First-principles data

- NbWB$_{3}$ [Cmcm, no. 63]: DFT-r2SCAN Fermi-level DOS projected onto Nb 4d orbitals (per eV per Nb atom) 0.54, Fermi-level DOS projected onto W 5d orbitals (per eV per W atom) 0.69, Fermi-level DOS projected onto B 2p orbitals (per eV per B atom) 0.080
- Sc$_{5}$TiRh$_{6}$ [Cmmm, no. 65]: DFT-r2SCAN Fermi-level DOS projected onto Sc 3d orbitals (per eV per Sc atom) 0.33, Fermi-level DOS projected onto Ti 3d orbitals (per eV per Ti atom) 0.99, Fermi-level DOS projected onto Rh 4d orbitals (per eV per Rh atom) 0.43
- Nd3Ni2Sn7 [Cmmm]: DFT-r2SCAN Fermi-level DOS projected onto Nd 5d orbitals (per eV per Nd atom) 0.33, Fermi-level DOS projected onto Ni 3d orbitals (per eV per Ni atom) 0.29, Fermi-level DOS projected onto Sn 5s orbitals (per eV per Sn atom) 0.052, Fermi-level DOS projected onto Sn 5p orbitals (per eV per Sn atom) 0.20
- MnFeSi [Pnma, no. 62]: DFT-r2SCAN Fermi-level DOS projected onto Mn 3d orbitals (per eV per Mn atom) 0.31, Fermi-level DOS projected onto Fe 3d orbitals (per eV per Fe atom) 0.37, Fermi-level DOS projected onto Si 3p orbitals (per eV per Si atom) 0.10
- AgAu$_{4}$Zn$_{3}$ [P4/mmm, no. 123]: DFT-r2SCAN Fermi-level DOS projected onto Ag 4d orbitals (per eV per Ag atom) 0.047, Fermi-level DOS projected onto Au 5d orbitals (per eV per Au atom) 0.062, Fermi-level DOS projected onto Zn 3d orbitals (per eV per Zn atom) 0.005
- FeCoAl2 [P4/mmm]: DFT-r2SCAN Fermi-level DOS projected onto Fe 3d orbitals (per eV per Fe atom) 1.14, Fermi-level DOS projected onto Co 3d orbitals (per eV per Co atom) 0.28, Fermi-level DOS projected onto Al 3p orbitals (per eV per Al atom) 0.099
- La3Zn2Ga [Cmmm]: DFT-r2SCAN Fermi-level DOS projected onto La 5d orbitals (per eV per La atom) 1.49, Fermi-level DOS projected onto La 4f orbitals (per eV per La atom) 0.16, Fermi-level DOS projected onto Zn 3d orbitals (per eV per Zn atom) 0.019, Fermi-level DOS projected onto Ga 4s orbitals (per eV per Ga atom) 0.034, Fermi-level DOS projected onto Ga 4p orbitals (per eV per Ga atom) 0.90
- CaLaPt$_{10}$Sb$_{2}$ [R-3, no. 148]: DFT-r2SCAN Fermi-level DOS projected onto Ca 3d orbitals (per eV per Ca atom) 0.18, Fermi-level DOS projected onto La 5d orbitals (per eV per La atom) 0.18, Fermi-level DOS projected onto La 4f orbitals (per eV per La atom) 0.059, Fermi-level DOS projected onto Pt 5d orbitals (per eV per Pt atom) 0.67, Fermi-level DOS projected onto Sb 5s orbitals (per eV per Sb atom) 0.065, Fermi-level DOS projected onto Sb 5p orbitals (per eV per Sb atom) 0.44
- Sr$_{2}$NiRuZn$_{6}$ [R-3m, no. 166]: DFT-r2SCAN Fermi-level DOS projected onto Sr 4d orbitals (per eV per Sr atom) 0.63, Fermi-level DOS projected onto Ni 3d orbitals (per eV per Ni atom) 0.32, Fermi-level DOS projected onto Ru 4d orbitals (per eV per Ru atom) 0.43, Fermi-level DOS projected onto Zn 3d orbitals (per eV per Zn atom) 0.010
- CrPa$_{8}$S$_{17}$ [C2/m, no. 12]: DFT-r2SCAN Fermi-level DOS projected onto Cr 3d orbitals (per eV per Cr atom) 0.36, Fermi-level DOS projected onto Pa 6d orbitals (per eV per Pa atom) 0.15, Fermi-level DOS projected onto Pa 5f orbitals (per eV per Pa atom) 1.22, Fermi-level DOS projected onto S 3p orbitals (per eV per S atom) 0.030
- La$_{2}$PtZn$_{4}$Ga$_{3}$ [P-4m2, no. 115]: DFT-r2SCAN Fermi-level DOS projected onto La 5d orbitals (per eV per La atom) 1.06, Fermi-level DOS projected onto La 4f orbitals (per eV per La atom) 0.099, Fermi-level DOS projected onto Pt 5d orbitals (per eV per Pt atom) 0.30, Fermi-level DOS projected onto Zn 3d orbitals (per eV per Zn atom) 0.016, Fermi-level DOS projected onto Ga 4s orbitals (per eV per Ga atom) 0.034, Fermi-level DOS projected onto Ga 4p orbitals (per eV per Ga atom) 0.46
- ScZr$_{2}$Ni [Cmcm, no. 63]: DFT-r2SCAN Fermi-level DOS projected onto Sc 3d orbitals (per eV per Sc atom) 0.79, Fermi-level DOS projected onto Zr 4d orbitals (per eV per Zr atom) 0.96, Fermi-level DOS projected onto Ni 3d orbitals (per eV per Ni atom) 0.38
- Ta$_{3}$V$_{3}$Rh$_{2}$ [Pmm2, no. 25]: DFT-r2SCAN Fermi-level DOS projected onto Ta 5d orbitals (per eV per Ta atom) 0.35, Fermi-level DOS projected onto V 3d orbitals (per eV per V atom) 0.72, Fermi-level DOS projected onto Rh 4d orbitals (per eV per Rh atom) 0.28
- LaIr4In [F-43m]: DFT-r2SCAN Fermi-level DOS projected onto La 5d orbitals (per eV per La atom) 0.45, Fermi-level DOS projected onto La 4f orbitals (per eV per La atom) 0.092, Fermi-level DOS projected onto Ir 5d orbitals (per eV per Ir atom) 1.42, Fermi-level DOS projected onto In 5s orbitals (per eV per In atom) 0.19, Fermi-level DOS projected onto In 5p orbitals (per eV per In atom) 0.15
- CaPd$_{2}$Zn$_{9}$ [P6/mmm, no. 191]: DFT-r2SCAN Fermi-level DOS projected onto Ca 3d orbitals (per eV per Ca atom) 0.54, Fermi-level DOS projected onto Pd 4d orbitals (per eV per Pd atom) 0.22, Fermi-level DOS projected onto Zn 3d orbitals (per eV per Zn atom) 0.006
- Sc$_{3}$RuIr$_{2}$ [P-3m1, no. 164]: DFT-r2SCAN Fermi-level DOS projected onto Sc 3d orbitals (per eV per Sc atom) 0.32, Fermi-level DOS projected onto Ru 4d orbitals (per eV per Ru atom) 0.31, Fermi-level DOS projected onto Ir 5d orbitals (per eV per Ir atom) 0.17
- ordered BaMg$_{0.5}$Zn$_{1.5}$Ge$_{2}$ [P-4m2, no. 115]: DFT-r2SCAN Fermi-level DOS projected onto Ba 5d orbitals (per eV per Ba atom) 0.18, Fermi-level DOS projected onto Zn 3d orbitals (per eV per Zn atom) 0.014, Fermi-level DOS projected onto Ge 4s orbitals (per eV per Ge atom) 0.034, Fermi-level DOS projected onto Ge 4p orbitals (per eV per Ge atom) 0.46
- LaFe$_{6}$Ga$_{6}$ [Immm, no. 71]: DFT-r2SCAN Fermi-level DOS projected onto La 5d orbitals (per eV per La atom) 0.52, Fermi-level DOS projected onto La 4f orbitals (per eV per La atom) 0.071, Fermi-level DOS projected onto Fe 3d orbitals (per eV per Fe atom) 0.80, Fermi-level DOS projected onto Ga 4s orbitals (per eV per Ga atom) 0.032, Fermi-level DOS projected onto Ga 4p orbitals (per eV per Ga atom) 0.32
- SnNb$_{2}$F$_{11}$ [Ibam, no. 72]: DFT-r2SCAN Fermi-level DOS projected onto Sn 5s orbitals (per eV per Sn atom) 0.005, Fermi-level DOS projected onto Sn 5p orbitals (per eV per Sn atom) 0.017, Fermi-level DOS projected onto Nb 4d orbitals (per eV per Nb atom) 0.53, Fermi-level DOS projected onto F 2p orbitals (per eV per F atom) 0.028
- Sc$_{2}$Mn$_{2}$GeSiC [Cm, no. 8]: DFT-r2SCAN Fermi-level DOS projected onto Sc 3d orbitals (per eV per Sc atom) 0.46, Fermi-level DOS projected onto Mn 3d orbitals (per eV per Mn atom) 0.82, Fermi-level DOS projected onto Ge 4s orbitals (per eV per Ge atom) 0.016, Fermi-level DOS projected onto Ge 4p orbitals (per eV per Ge atom) 0.21, Fermi-level DOS projected onto Si 3p orbitals (per eV per Si atom) 0.18, Fermi-level DOS projected onto C 2p orbitals (per eV per C atom) 0.073
- Ti$_{3}$Pd$_{4}$Au$_{2}$ [P-1, no. 2]: DFT-r2SCAN Fermi-level DOS projected onto Ti 3d orbitals (per eV per Ti atom) 1.06, Fermi-level DOS projected onto Pd 4d orbitals (per eV per Pd atom) 0.13, Fermi-level DOS projected onto Au 5d orbitals (per eV per Au atom) 0.075
- Sr$_{2}$Ag$_{4}$GeSb$_{3}$ [P-4m2, no. 115]: r2SCAN+rVV10 Fermi-level DOS projected onto Sr 4d orbitals (per eV per Sr atom) 0.18, Fermi-level DOS projected onto Ag 4d orbitals (per eV per Ag atom) 0.073, Fermi-level DOS projected onto Ge 4s orbitals (per eV per Ge atom) 0.032, Fermi-level DOS projected onto Ge 4p orbitals (per eV per Ge atom) 0.33, Fermi-level DOS projected onto Sb 5s orbitals (per eV per Sb atom) 0.012, Fermi-level DOS projected onto Sb 5p orbitals (per eV per Sb atom) 0.41
- Sr$_{2}$Cu$_{5}$Al$_{5}$ [Pmmm, no. 47]: DFT-r2SCAN Fermi-level DOS projected onto Sr 4d orbitals (per eV per Sr atom) 0.54, Fermi-level DOS projected onto Cu 3d orbitals (per eV per Cu atom) 0.11, Fermi-level DOS projected onto Al 3p orbitals (per eV per Al atom) 0.43
- LaNiSb [P63mc]: DFT-r2SCAN Fermi-level DOS projected onto La 5d orbitals (per eV per La atom) 0.51, Fermi-level DOS projected onto La 4f orbitals (per eV per La atom) 0.039, Fermi-level DOS projected onto Ni 3d orbitals (per eV per Ni atom) 0.20, Fermi-level DOS projected onto Sb 5s orbitals (per eV per Sb atom) 0.002, Fermi-level DOS projected onto Sb 5p orbitals (per eV per Sb atom) 0.12